DFT results

RPBE//rev-vdW-DF2 predicts that CH3O(ads) → CH3(ads) + O(ads) on RuAl(110) with mixed Al/Ru termination (remark: not checked against measurements) has a Δ_rE for separately adsorbed species of -0.47 eV. PBEsol ΔSCF on r²SCAN+rVV10 geometries predicts that an O atom (bonded to O and Si of the surface) of adsorbed atomic O on α-cristobalite SiO2(101) with 4.9 Si-H per nm² (coverage 0.61 per nm²) (remark: its lab check passed, but had no case like this; at best metastable, as a reacted form is lower; a bond of the surface opens; less sure, as electrons probably drifted into a level that the hole pulls down) has a BE(O 1s) relative to E_vac of the surface prior to adsorption (single-line experimental calibration) of 538.75 eV and an E_B(O 1s) − E_B(substrate O 1s) of 1.04 eV. r²SCAN gives an O atom (bonded to 2 In and 2 Ga; 3.65 Å from the defect) at interstitial H (charge +1; as a hydroxyl; nearest metals Ga at 2.3 Å, In at 2.7 Å, Ga at 3.1 Å, In at 3.3 Å and Ga at 3.3 Å) in amorphous In-Ga oxide (In:Ga = 1:2) (remark: such values missed their lab check; a learned potential made the glass) a C_Q (e²qQ/h) of ¹⁷O of -1.44 MHz and a quadrupolar asymmetry parameter η_Q of 0.65. HSE06 on r²SCAN+rVV10 geometries gives rock salt AlN with Be on 25% of the cation sites and Si on 25% of the cation sites (stress-free, one quasi-random Al24Be12Si12N48 cell) (remark: this method missed its lab check) a calculated band gap (counting any defect levels) of 4.91 eV. r²SCAN-D4/SMD//B3LYP-D4 with no outer waters predicts that the aqueous conversion of [WO2(C6H4O2)2]²⁻ (distorted octahedral, singlet, ligand bound by 4 phenolic O) to [WO2(C6H4O2)(C6H5O2)(OH)]²⁻ (octahedral, singlet, ligand bound by 3 phenolic O, protonated at phenolic O) (balanced by liquid water; ligand, in any protonation state: catecholate) (remark: not checked against measurements) has a ΔG°(25 °C) of 26.2 kJ mol⁻¹. ωB97M-V/SMD//B3LYP-D4 with no outer waters predicts that aqueous complex formation ([VO(H2O)5]^2+ + C6H4O2^2- = [VO(C6H4O2)(H2O)3] + 2 H2O) (ligand, in any protonation state: catecholate) (remark: this method missed its lab check; the method's mean absolute error on like measurements is 9.3 log units) has a log K for binding at 25 °C of 40.2 and a standard reaction free energy ΔG° at 25 °C of -229.5 kJ mol⁻¹. HSE06 on r²SCAN geometries gives cubic BN (F-43m) doped with Sn on 6.25% of the B sites (5.3×10²¹ cm⁻³) (without spin-orbit coupling, periodic arrangement of neutral dopant atoms, undoped bulk r2SCAN cell dimensions) (remark: not checked against measurements) an E_V(doped) − E_V(undoped) with the host cores aligned of -0.034 eV, a Bloch character retained by the valence band edge of 84 %, a fraction of the valence band edge state on tin of 4.9 %, a CBM shift upon doping, with host-core alignment of -0.504 eV, a Bloch spectral weight of the CB edge of 93 % and a projection of the CBM state onto Sn of 21 %. RPBE on rescaled r²SCAN geometries predicts that chlorine trapped by the aluminum vacancy in AlCTi2 (P6_3/mmc) (Cl coordinated by 6 Ti and 6 Al, vacancy formation energy included, Cl referenced to Cl2 gas and removed Al to elemental Al) (remark: not checked against measurements) has a solution energy without ZPE correction of 0.49 eV and an energy of dissolution (r2SCAN ZPVE included) of 0.51 eV.